{"formula": "monoclinic HfO2", "sg": "P21/c", "case": "Nb on Hf's site next to a vacancy of O, on the O site with 4 Hf neighbours at a mean 2.20 Å, net spin 1 μB at charge 0 and 2 μB at charge -1", "xc": "HISS", "remark": "the host also self-traps holes; such values missed their lab check", "vertical luminescence energy for valence-band hole capture, initial defect charge -1 [eV]": 4.32, "vertical valence-band-to-defect transition energy, initial charge 0 [eV]": 6.00}
{"formula": "beta-Si3N4", "sg": "P63/m", "case": "interstitial H next to interstitial O, net spin 1 μB at charge -2 and 0 μB at charge -3, in a metastable form at charge -2", "xc": "HSE06 hybrid DFT", "remark": "one charge is never the lowest (negative U); the pair isn't bound at some charges; such energies were too low in their lab check", "vertical emission energy for radiative electron capture at charge state -2 [eV]": 1.35, "optical ionization energy (vertical) for electron detrapping from charge -3 [eV]": 4.36, "vertical luminescence energy for valence-band hole capture, initial defect charge -3 [eV]": 1.41, "vertical valence-band-to-defect transition energy, initial charge -2 [eV]": 4.42}
{"formula": "diamond cubic Si", "sg": "Fd-3m", "case": "Bi substitutional next to a Zn substitutional, M_tot = 1 μ_B at q = 0, M_tot = 0 μ_B at q = -1", "xc": "HSE06 hybrid DFT", "remark": "such energies were too low in their lab check", "vertical emission energy for radiative electron capture at charge state 0 [eV]": 0.71, "optical ionization energy (vertical) for electron detrapping from charge -1 [eV]": 0.93, "vertical luminescence energy for valence-band hole capture, initial defect charge -1 [eV]": 0.21, "vertical valence-band-to-defect transition energy, initial charge 0 [eV]": 0.42}
{"formula": "quartz (SiO2)", "sg": "P3221", "case": "Ir interstitial defect, M_tot = 0 μ_B at q = +3, M_tot = 1 μ_B at q = +2, metastable state at q = +2", "xc": "DD-r²SCAN", "remark": "a lower electronic state was found; an unsure charge correction; such values missed their lab check", "vertical emission energy for radiative electron capture at charge state +3 [eV]": 7.08, "vertical valence-band-to-defect transition energy, initial charge +3 [eV]": 3.50}
{"formula": "4H-SiC", "case": "Mo interstitial defect, M_tot = 2 μ_B at q = +2, M_tot = 1 μ_B at q = +1", "xc": "HISS", "remark": "the spin is unsure; such values missed their lab check", "vertical emission energy for radiative electron capture at charge state +2 [eV]": 2.16, "optical ionization energy (vertical) for electron detrapping from charge +1 [eV]": 2.83, "vertical luminescence energy for valence-band hole capture, initial defect charge +1 [eV]": 0.85, "vertical valence-band-to-defect transition energy, initial charge +2 [eV]": 1.52}